First-principles data

compound  symmetry  system  method  remark  result
amorphous mixed oxide of indium, gallium and zinc in the atomic proportions 2:1:3  -  In atom (bonded to 5 O; to 6 O without the defect; 2.49 Å from the defect) at an O vacancy holding two H (charge +2; as one H on metal and a hydroxyl; the missing O was bonded to 4 In; nearest metals In at 2.2 Å, In at 2.2 Å, In at 2.5 Å, Zn at 3.0 Å and In at 3.1 Å)  r2SCAN  such values missed their lab check, which had only other elements; a learned potential made the glass; includes a lasting rearrangement of the glass  quadrupole coupling C_Q of ¹¹⁵In 269 MHz; field-gradient asymmetry η 0.89
Si-Ge bond oxidation in an aqueous medium with H2O2 as the oxidizing agent (SiGe represented by a Si(GeH3)(OH)2-GeH3 cluster)  -  1 explicit waters beyond the reactants, c(etchant) = 1 mol/L, multistep oxidation  LC-ωPBE-D3(BJ)/SMD//B3LYP-D4  this method missed its lab check; ωB97M-V's barriers for Ge and SiGe are far above those from measured etch rates  Gibbs energy barrier at 25 °C (largest rise from the reactants or any minimum reached first) 116.5 kJ/mol; log10 of the Eyring rate per bond in s⁻¹ (25 °C, 1 mol/L of etchant) -7.6
otherwise clean GaAs(110)  -  reaction H* + H* → H2(g) (recombinative desorption) at two bonded surface atoms (Ga-H and P-H), 1.35 nm² cell  r2SCAN+rVV10  -  H-H distance at the transition state (a bond that the reaction forms) 1.14 Å; Ga-H distance at the transition state (a bond that the reaction breaks) 1.68 Å; P-H distance at the transition state (a bond that the reaction breaks) 1.72 Å; lower bound on the transition state's imaginary frequency 1145 cm-1
amorphous indium zinc oxide with an atomic In:Zn ratio of 2:1  -  O atom (bonded to 3 In; 2.01 Å from the defect) at interstitial H (charge -1; as a hydroxyl; nearest metals Zn at 2.5 Å, Zn at 2.7 Å, In at 2.7 Å, In at 3.0 Å and In at 3.0 Å)  r2SCAN  such values missed their lab check; a learned potential made the glass; the structure isn't a minimum in HSE06; it may ionize in a larger cell; metals trap two of the electrons, and in HSE06 such forms are almost never as stable as charge +1; includes a lasting rearrangement of the glass  quadrupole coupling C_Q of ¹⁷O 3.69 MHz; field-gradient asymmetry η 0.83
H-terminated Ge(111) (one H per surface Ge atom)  -  ordered monolayer of the alkene C12H7F17 (Ge-H* + R-CH=CH2 → Ge-CH2CH2R*, R = 1H,1H,2H,2H-perfluorodecyl), 1-molecule cell, 2.41 molecules/nm²  BEEF-vdW on rev-vdW-DF2 geometries  this kind of calculation missed its lab check; such changes were mostly too negative  change in work function on coating (the step in the vacuum level, with no band bending) -0.06 eV
bare Si0.5Ge0.5(100), with buckled dimers (p(2×2))  -  surface Ge atom (bonded to 2 Ge and Si, and to C of the adsorbate; 0.4 Å below the adsorbate-free surface's top heavy atom) beside reacted InMe3 (split into CH3In (on Ge and Si), CH3 (on Ge) and CH3 (on Si)), coverage 0.82 per nm²  r2SCAN+rVV10  one random arrangement of the alloy; other products may be lower  bond length Ge-Ge 2.46 Å; bond length Ge-Si 2.46 Å; bond length Ge-C (to the adsorbate) 1.97 Å
rock-salt PbSe  Fm-3m  Te on Se's site, with the pure elements as reservoirs  r2SCAN+rVV10 with HSE06 band edges  not checked against measurements  formation energy with Fermi level in mid gap 0.50 eV; most stable charge with Fermi level in mid gap 0.00 e
α-cristobalite SiO2(101) with 4.9 single silanols per nm²  -  band of the Si-O stretch of O bonded to Hf and Si (mixed with the Hf-O stretch of O bonded to Hf and Si; one mode per cell) at the reacting site after the step O-HfBr3* + H2O → O-HfBr2(OH)* + HBr (earlier: HfBr4 binds at O-H and loses Br as HBr), 1.6 nm² cell  PBEsol  not checked against measurements; the product may have lower forms; rough, from few k-points  infrared intensity (per cell, summed over both in-plane directions) 110 km/mol
ZrSi2  Cmcm  free-standing 1.91 nm thick (110) film, 32 atomic layers, both faces Si-terminated and cut 0.37 Å above the next Si layer  PBEsol on rescaled r2SCAN geometries  not checked against measurements  excess energy over the bulk crystal (0 K, surplus atoms referred to diamond Si) 0.191 eV/atom; excess energy per nominal surface area (0 K, surplus atoms referred to diamond Si) 1.77 J/m²
w-Al0.67Sc0.33N(0001) capacitor (Pt(111) electrodes, shorted, V = 0)  -  film 8 cation layers thick, zigzag-chain ordering of the rarer cation, fcc Pt coherently strained to the film, abrupt monodomain model, top electrode's interface-facing metal layer fully substituted by Ti, P pointing toward the bottom interface  RPBE on r2SCAN+rVV10 geometries  not checked against measurements; an electrode reconstructed  shift of the top interface's electron barrier from the unmodified interface's -1.17 eV
aqueous hydrolysis of the Si–H bond of Si(OSiH3)2(SiH3)–H with the help of H3PO4 (Si native oxide model cluster)  -  plus 3 explicit H2O, etchant conc. 1 M, proceeding associatively  PBE0-D3(BJ)/SMD//B3LYP-D4  this method missed its lab check; the change with temperature is unreliable  log10 of the Eyring rate per bond in s⁻¹ (80 °C, 1 mol/L of etchant) -2.6; log10 of the Eyring rate per bond in s⁻¹ (160 °C, 1 mol/L of etchant) -1.9
monoclinic HfO2  P21/c  Si on Hf's site next to Ti on Hf's site, charge +1, spin 1/2, about C1 symmetry, nucleus: Ti with 6 O at 1.81 to 2.28 Å, part of the defect, 3.16 Å from the atom with the most spin  PBEsol on HSE06 geometries  not checked against measurements; a lower, rearranged state exists  quadrupole coupling eQVzz/h of ⁴⁷Ti 31.1 MHz
the reaction Ru(acac)2(CO)2* → Ru(CH3C(O)CHC(CH2)O)(acac)(CO)2* + H* on Ru(10-15)  -  acac: acetylacetonate  harmonic transition-state theory on rev-vdW-DF2  this method missed its lab check on barriers; the barrier may be far too high, as the path may not begin at the reactant's lowest pose  log10 of the forward rate constant in s⁻¹ (200 °C) 8.6; log10 of the forward rate constant in s⁻¹ (300 °C) 9.2; log10 of the forward rate constant in s⁻¹ (400 °C) 9.7
amorphous Ga-Zn oxide (Ga:Zn = 1:1)  -  O atom (bonded to 1 Ga and 2 Zn; 3.00 Å from the defect) at an O vacancy holding two H (charge 0; as two H on metals; the missing O was bonded to 2 Ga and 1 Zn; nearest metals Ga at 1.8 Å, Zn at 2.0 Å, Zn at 3.0 Å, Zn at 3.1 Å and Ga at 3.2 Å)  r2SCAN  such values missed their lab check; a learned potential made the glass; includes a lasting rearrangement of the glass  quadrupole coupling C_Q of ¹⁷O 5.51 MHz; field-gradient asymmetry η 0.64
F occupying the oxygen site in amorphous 3:2:1 In-Ga-Zn oxide  -  oxygen site, original nearest neighbors: Ga 1.84 Å, In 2.08 Å, In 2.11 Å  HSE06 (relaxed in HSE06)  a learned potential made the glass; not checked against measurements; one site in one model  Fermi level, counted upwards from the conduction band minimum, at which the ion takes two electrons and parts into a neutral O vacancy and a distant ion (charge +1) 0.66 eV
Zn2SnO4 (P4122) with 6.25% of the O sites occupied by Cl (3.1×10²¹ cm⁻³)  -  periodic array of neutral dopants, site beside 3 Zn and 1 Sn, at the undoped r2SCAN lattice, no spin-orbit coupling  r2SCAN  the same calculation in HSE06 missed its lab check  calculated change in the band gap on doping (between the host-like band edges) 0.047 eV